DFT results

Q: What does r²SCAN+rVV10 give for the alpha-PbO<sub>2</sub>-type polymorph of TiO<sub>2</sub> with 1 yttrium and 1 antimony co-substituted for titanium in every 8 formula units (lowest arrangement found, stress-free) (remark: this method missed its lab check; these methods wrongly put other TiO2 phases below rutile; the α-PbO2-type cell's phonons weren't tested)?
A: The ΔE<sub>tot</sub> w.r.t. the rutile-type phase is -68.0 meV per formula unit.

Task: estimate the PBEsol result for brookite (TiO<sub>2</sub>)_8 containing 5 substitutional Ge at Ti positions (one quasi-random cell, stress-free) (remark: the same calculation in r2SCAN+rVV10 missed its lab check; these methods wrongly put other TiO2 phases below rutile; the brookite cell's phonons weren't tested).
Answer: ΔE<sub>tot</sub> w.r.t. the rutile-type phase 56.0 meV per formula unit

Q: What does r²SCAN+rVV10 give for brookite TiO2 with 2 Zn for Ti and 2 O vacancies in 8 formula units (lowest arrangement found, stress-free) (remark: this method missed its lab check; the rutile cell is probably only metastable; these methods wrongly put other TiO2 phases below rutile; the brookite cell's phonons weren't tested)?
A: The ΔE<sub>tot</sub> w.r.t. the rutile-type phase is -85.7 meV per formula unit.

Q: What does LDA give for α-PbO2-type GeO2 (stress-free) (remark: the same calculation in r2SCAN+rVV10 missed its lab check; the α-PbO2-type cell's phonons weren't tested)?
A: The ΔE<sub>tot</sub> w.r.t. the rutile-type phase is 90.8 meV per formula unit.